* Li-Hg-Bi compound Li2HgBi (space group Fm-3m, No. 225): r2SCAN+rVV10 planar-surface α_s 30 %, plasmonic quality factor −ε_1/ε_2 at 800 nm 0.37, E_p,mid/E_p,max of the three principal plasma energies 1
* KGe5As5P2 (space group C2/m): r2SCAN+rVV10 cell volume per atom 24.0 A^3/atom
* calcium rhodium boride CaRh3B2 (space group P6/mmm, No. 191): r2SCAN net magnetization 0.00 μ_B/atom
* Bi2MgO6Te (space group R3, No. 146): r2SCAN cell volume per atom 16.5 A^3/atom
* Ti-Re-Tc compound TiReTc (space group P-3m1, No. 164): r2SCAN mean absorption cross section per unit volume of a small sphere in water at wavelengths from 700 to 1350 nm 2.3 μm² per μm³, mean absorption cross section per unit volume of a small sphere in water at wavelengths from 400 to 700 nm 8.0 μm² per μm³
* strontium rhodium antimonide SrRh2Sb2 (space group I4/mmm, No. 139): r2SCAN (remark: the magnetic order is undecided) largest local moment 0.38 μB, μ_0M 0.09 T, unsigned degree of spin polarisation at E_F 8 %, energy change from FM to the most stable non-FM ordering 1.2 meV per magnetic atom
* SbBr2Cl (space group Cc, No. 9): PBE+D3 minimum directional electron effective mass 0.51 m_e, m*_e along the heaviest axis 1.01 m_e, conduction-band density of states effective mass 2.10 m_e, CB to CB+1 separation ΔE at the CBM k-point 0.64 eV, smallest vertical gap to the next band up among states near the conduction band edge 0.01 eV, hole effective mass in the lightest direction 0.42 m_e
* HgPbSiS4 (space group I-4, No. 82): HSE06 formation energy from the elements -0.53 eV/atom
* K-Hg compound KHg2 (space group P6_3/mmc, No. 194): PBEsol formation energy from the elements -0.24 eV/atom [lab value: KHg2 (Imma): formation enthalpy = -20 kcal/mol (298 K)]
* In2SeS (space group R3m, No. 160): r2SCAN+rVV10 cell volume per atom 27.9 A^3/atom
* Mn2KAsS (space group I4mm, No. 107): r2SCAN density ρ 3.71 g/cm³, formation energy with respect to competing phases -20 meV/atom, atomization energy per atom 3.56 eV/atom
* Y-Zn compound YZn2 (space group Imma, No. 74): phonons alone in r2SCAN, at 300 K electronic mean free path ℓ at T = 300 K calculated with r²SCAN 5.4 nm